Compound  Space group  Case  Theory  Result
B4 O8 Si1  C2, #5  temperature: 300  Boltzmann equation in PET-MAD, on a structure that the potential relaxed and DFT didn't  mean LTC at 300 K (phonon Boltzmann equation, machine-learned force field) 46.60 W m⁻¹ K⁻¹; maximum directional lattice thermal conductivity κ_lat at T = 300 K (BTE with MLIP force constants) 67.44 W m⁻¹ K⁻¹; lattice contribution to the thermal conductivity at 300 K, minimized over direction (Boltzmann equation, ML interatomic potential) 36.07 W m⁻¹ K⁻¹; κ_ph anisotropy ratio (max/min, 300 K, MLFF + BTE) 1.87; isotopically pure mean κ_L at 300 K (MLIP, BTE) 47.32 W m⁻¹ K⁻¹; mean relative phonon linewidth at 300 K (BTE, machine-learning potential) 0.50 %
strontium tin oxide SrSnO2  Pc, #7  -  r2SCAN  magnetic moment per atom 0.00 μB per atom